* NbS4Ti (P2/m, monoclinic): PET-MAD-S 1.6 (machine-learned potential) (remark: doubtful: it includes the strain energy of another functional's geometry) TiS2–NbS2 mixing energy (P-3m1 endmembers as reference) 4.288 meV atom⁻¹
* NbS8Ti3 (P-3m1, trigonal): r²SCAN+rVV10 (remark: doubtful: it includes the strain energy of another functional's geometry) TiS2–NbS2 mixing energy (P-3m1 endmembers as reference) 3.714 meV atom⁻¹